DFT results

| crystal | case | functional | remark | forward barrier from the adsorbed state [eV] | transition state energy ETS referenced to the non-interacting reactants [eV] | barrier ΔE‡ to the back reaction [eV] | overall activation energy (maximum energy increase from any state to any later state) [eV] |
|---|---|---|---|---|---|---|---|
| clean Si(111)-2×2 with adatoms | reaction SiH3CH3(g) → SiH3* + CH3* (dissociative adsorption; SiH3 goes to the Si rest atom and CH3 to the Si adatom) at an adatom and the nearest rest atom (bare Si and bare Si), 1.54 nm² cell | r2SCAN+rVV10 | this method missed its lab check on barriers | 1.17 | 0.83 | 2.86 | 1.17 |